Calculated properties

compound  space group  method  calculated least direct gap [eV]
FePdSnGeS4  P21  r2SCAN+rVV10  0.67
YMnO4  I41/amd  HSE06  3.27